When a free-standing 1.2 nm diameter [110] nanowire of RhAl (space group Pm-3m) (36 atoms per repeat, as Al18Rh18) is calculated with PBEsol on rescaled r2SCAN geometries, the largest local magnetic moment on any atom is 0.00 μ_B.
When MoF6 adsorbed on bare Ta(110) (coverage 0.81 per nm², reacted: split into MoF4 (on Ta) and 2 × F (on Ta), 2 Mo-F bonds opened) is calculated with r2SCAN+rVV10 (remark: this method missed its lab check; other products may be lower), the energy change on reactive adsorption of the gas-phase molecule (negative if exothermic) is -8.30 eV.
When the recoil ejection of Mg from the surface of initially bare MgO(100), with O replaced by 2 Cl at 2.8 per nm² (kick along the outward normal to the Mg atom, which has 1 Mg-O and 3 Mg-Cl bonds to the surface and lies 0.40 Å below the highest atom, 1.41 nm² cell at 0 K) is calculated with r2SCAN molecular dynamics (remark: not checked against measurements), the threshold energy for recoil ejection is 10.6 eV and the recoil threshold energy normalised by the frozen-atom removal energy is 1.08.
We ran r²SCAN on amorphous indium germanium oxide (In:Ge = 5:1 in atomic ratio) with interstitial hydrogen (mean over samples) (remark: a learned potential made the glass; not checked against measurements; the RPA puts such levels lower in energy) and found that its charge transition level ε(+1/-1) below the CBM using the lowest-energy site of each charge state (-1 state restricted to the hydride) is -1.37 eV.